First-principles data

Within HSE06 hybrid DFT, PdPtGe (F-43m) (remark: doubtful: it includes the strain energy of another functional's geometry) is found to have a ΔEf of -0.57 eV per atom.